Simulation summary

## Fe4Ni5PtCu2 (space group I4/mmm)
GAM results
remark: doubtful: it includes the strain energy of another functional's geometry
mixing energy relative to Fe2Ni3Cu and Fe2Pt3Cu in the P4/mmm structure: 1.882 meV/atom